{"formula": "tetragonal La₅MgAl₄", "sg": "P4/mmm", "xc": "r2SCAN meta-GGA", "La–Al nearest-neighbor distance [Å]": 3.27, "La–Mg nearest-neighbor distance [Å]": 3.47}
{"formula": "monoclinic Tl₃WF₆", "sg": "C2/m", "xc": "r2SCAN+U", "W–F nearest-neighbor distance [Å]": 2.07, "Tl–F nearest-neighbor distance [Å]": 2.70}
{"formula": "orthorhombic CrIr₅", "sg": "Cmmm", "xc": "r2SCAN meta-GGA", "Cr–Ir nearest-neighbor distance [Å]": 2.67, "Ir–Ir nearest-neighbor distance [Å]": 2.67}
{"formula": "monoclinic MgHfAu₆", "sg": "C2/m", "xc": "r2SCAN meta-GGA", "Au–Au nearest-neighbor distance [Å]": 2.90, "Hf–Au nearest-neighbor distance [Å]": 2.91, "Mg–Au nearest-neighbor distance [Å]": 2.92}
{"formula": "tetragonal SrZnGa₂Al", "sg": "I4̄m2", "xc": "r2SCAN meta-GGA", "Ga–Ga nearest-neighbor distance [Å]": 2.56, "Ga–Al nearest-neighbor distance [Å]": 2.61, "Zn–Ga nearest-neighbor distance [Å]": 2.61, "Sr–Ga nearest-neighbor distance [Å]": 3.29}
{"formula": "trigonal BaRhPuO₆", "sg": "P3̄1c", "xc": "r2SCAN meta-GGA", "Rh–O nearest-neighbor distance [Å]": 2.02, "Pu–O nearest-neighbor distance [Å]": 2.03, "Ba–O nearest-neighbor distance [Å]": 2.66}
{"formula": "monoclinic Li₄CuWO₆", "sg": "C2", "xc": "r2SCAN+U", "W–O nearest-neighbor distance [Å]": 1.90, "Cu–O nearest-neighbor distance [Å]": 1.96, "Li–O nearest-neighbor distance [Å]": 2.03}
{"formula": "tetragonal MnPt₆Sb", "sg": "P4/mmm", "xc": "r2SCAN meta-GGA", "Mn–Pt nearest-neighbor distance [Å]": 2.77, "Pt–Pt nearest-neighbor distance [Å]": 2.77, "Pt–Sb nearest-neighbor distance [Å]": 2.81}
{"formula": "orthorhombic TiPd₈Zn₂", "sg": "Immm", "xc": "r2SCAN meta-GGA", "Pd–Zn nearest-neighbor distance [Å]": 2.56, "Ti–Pd nearest-neighbor distance [Å]": 2.67}
{"formula": "Nb3Ni6Al2", "sg": "Im-3m", "xc": "r2SCAN meta-GGA", "Ni–Al nearest-neighbor distance [Å]": 2.36, "Nb–Ni nearest-neighbor distance [Å]": 2.68}
{"formula": "rhombohedral Cu₂AgSn₄", "sg": "R3̄m", "xc": "r2SCAN meta-GGA", "Cu–Ag nearest-neighbor distance [Å]": 2.68, "Cu–Sn nearest-neighbor distance [Å]": 2.68}
{"formula": "tetragonal Ca₄SiP", "sg": "I4₁/amd", "xc": "r2SCAN meta-GGA", "Ca–P nearest-neighbor distance [Å]": 3.02, "Ca–Si nearest-neighbor distance [Å]": 3.02}